DFT results

## SrMgPt2Ga4 (Amm2)
DFT (r2SCAN) results
calculated band gap: 0.00 eV

## cubic HfRuTe (hafnium ruthenium telluride) (No. 216)
hybrid DFT (HSE06) results
calculated band gap: 0.75 eV

## monoclinic AgSbSe$_3$ (No. 12)
hybrid DFT (HSE06) results
calculated band gap: 0.00 eV

## Ba2PbCeO6 (R-3)
hybrid DFT (HSE06) results
calculated band gap: 3.69 eV

## tetragonal C$_{16}$H$_{40}$Br$_6$Mg$_4$O$_5$ (No. 82)
hybrid DFT (HSE06) results
calculated band gap: 6.48 eV

## monoclinic C$_{13}$H$_{19}$N$_3$O$_5$ (No. 4)
r2SCAN+rVV10 results
calculated band gap: 3.44 eV

## rhombohedral CsPCl$_6$ (No. 166)
hybrid DFT (HSE06) results
calculated band gap: 2.80 eV

## orthorhombic LiPa$_2$TaO$_8$ (lithium protactinium tantalum oxide) (No. 65)
hybrid DFT (HSE06) results
calculated band gap: 4.49 eV

## B2 barium telluride
hybrid DFT (HSE06) results
calculated band gap: 1.45 eV

## triclinic MgMnP$_2$O$_7$ (No. 2)
hybrid DFT (HSE06) results
calculated band gap: 5.25 eV

## cubic thallium hexafluorosilicate (No. 225)
hybrid DFT (HSE06) results
calculated band gap: 6.12 eV

## orthorhombic intermetallic ScRuIn$_2$ (No. 63)
DFT (r2SCAN) results
calculated band gap: 0.00 eV

## monoclinic UHfSe$_4$ (uranium hafnium selenide) (No. 12)
r2SCAN+rVV10 results
calculated band gap: 0.00 eV

## monoclinic Ag$_3$SnCl$_7$ (silver tin chloride) (No. 8)
hybrid DFT (HSE06) results
calculated band gap: 2.34 eV

## monoclinic CsYMgSe$_3$ (cesium yttrium magnesium selenide) (No. 11)
hybrid DFT (HSE06) results
calculated band gap: 3.20 eV

## rhombohedral Ca$_4$MgNb$_3$N$_8$ (calcium magnesium niobium nitride) (No. 166)
DFT (r2SCAN) results
calculated band gap: 0.00 eV